Calculated properties

Ag<sub>3</sub>PrBi<sub>2</sub> (#164) was studied in TASK, where its DOS within ~0.2 eV of E<sub>F</sub> equals 0.693 states/eV per atom, its spin polarisation of the electronic states near the Fermi level equals 85.22 % and its largest local spin magnetic moment μ<sub>spin</sub> equals 2.060 μB.
Al<sub>2</sub>Cu<sub>4</sub>Co (I4mm) was studied in DFT-PBEsol, where its DOS within ~0.2 eV of E<sub>F</sub> equals 0.716 states/eV per atom, its spin polarisation of the electronic states near the Fermi level equals -51.97 % and its largest local spin magnetic moment μ<sub>spin</sub> equals 1.551 μB.